WF6 on NH2/H-terminated GaN(10-10), one NH2 per top Ga and one H per top N, molecular adsorbate, areal density 1.01 nm⁻²
functional: r2SCAN+rVV10
remark: a bond of the surface opens
surface distortion energy: 2.83 eV
adsorbate distortion energy: 3.36 eV
interaction energy of the strained adsorbate and surface in the distortion/interaction analysis: -7.79 eV
Ec^nl contribution to E_ads: -0.41 eV